First-principles data

* Ag23AuSn8 (P4/mmm, No. 123): HSE03 (remark: doubtful) density of states within about 0.4 eV of the Fermi level 0.257 states/eV per atom